At the RPBE + harmonic transition-state theory on rescaled r²SCAN geometries and vibrations level, P migration by the interstitial mechanism in Mo3Al (Pm-3n) (under 1 bar each of PH3 and H2, as if the solution stayed dilute and no compound formed) (remark: not checked against measurements) shows a log10 permeability in atoms/(m·s) at 100 °C of -35.4, a log10 permeability in atoms/(m·s) at 400 °C of -9.4 and a log10 permeability in atoms/(m·s) at 800 °C of 2.8.
At the PBEsol + harmonic transition-state theory on rescaled r²SCAN geometries and vibrations level, interstitial chlorine diffusion in Ti2CN (I41/amd, #141) (Cl on the C site with that atom kicked out in the ground state, along the fastest diffusion direction, [001], at 1 bar Cl2, assuming a dilute solution and no compound formation) (remark: not checked against measurements; the lowest interstitial has a host atom off its site, which may take a high barrier to reach; in the undisturbed crystal it would dissolve less, bind to vacancies much more strongly and perhaps move faster; the small cell strains the interstitial, raising its energy; the small cell strains the saddle, raising its energy; a lower path may have been missed; reaching this path from the most stable site may cost more) shows a log10 permeability in atoms/(m·s) at 100 °C of -126.8, a log10 permeability in atoms/(m·s) at 400 °C of -62.6 and a log10 permeability in atoms/(m·s) at 800 °C of -32.8.
At the RPBE + harmonic transition-state theory on rescaled r²SCAN geometries and vibrations level, interstitial iodine diffusion in Pd (Fm-3m, #225) (p(HI) = p(H2) = 1 bar, assuming a dilute solution and no compound formation) (remark: not checked against measurements; run without spin, though r2SCAN would give the crystal moments; the small cell strains the interstitial, raising its energy; the small cell strains the saddle, raising its energy; one saddle of the network is mostly a move of host atoms, with an assumed prefactor) shows a log10 permeability in atoms/(m·s) at 100 °C of -45.9, a log10 permeability in atoms/(m·s) at 400 °C of -17.4 and a log10 permeability in atoms/(m·s) at 800 °C of -4.1.
According to RPBE + harmonic transition-state theory on rescaled r²SCAN geometries and vibrations, interstitial phosphorus diffusion in RuO2 (P42/mnm, #136) (highest-D direction, (001) in-plane, exposed to PH3 and H2 each at 1 bar, Henrian behavior and no compound precipitation assumed) (remark: not checked against measurements; run without spin, though r2SCAN would give the crystal moments; one saddle of the network is mostly a move of host atoms, with an assumed prefactor; a lower path may have been missed) has a log10 permeability in atoms/(m·s) at 100 °C of -5.3.
At the PBEsol + harmonic transition-state theory on rescaled r²SCAN geometries and vibrations level, interstitial sulfur diffusion in Al3Ru2 (I4/mmm, #139) (1 bar S2 atmosphere, fastest transport direction, lying in the (001) plane, ideal dilute solution assumed, compound formation excluded) (remark: not checked against measurements) shows a log10 permeability in atoms/(m·s) at 100 °C of -29.5, a log10 permeability in atoms/(m·s) at 400 °C of -8.9 and a log10 permeability in atoms/(m·s) at 800 °C of 0.7.
At the r²SCAN+rVV10 + harmonic transition-state theory on rescaled r²SCAN geometries and vibrations level, interstitial fluorine diffusion in NbC (Fm-3m, #225) (F replacing C at rest, the C atom kicked out, gas reference HF and H2 at 1 bar each, dilute, no compounds formed) (remark: not checked against measurements; the defect's cell may have distorted, which slightly raises its energy; one saddle of the network is mostly a move of host atoms, with an assumed prefactor) shows a log10 permeability in atoms/(m·s) at 100 °C of -64.9, a log10 permeability in atoms/(m·s) at 400 °C of -28.2 and a log10 permeability in atoms/(m·s) at 800 °C of -11.1.